Q: What does r2SCAN give for Ga4PtNi [P4/mmm, No. 123]?
A: The small-sphere absorption in water over the 400–700 nm range is 22 μm²/μm³ and the small-sphere absorption in water over the 700–1350 nm range is 2.0 μm²/μm³.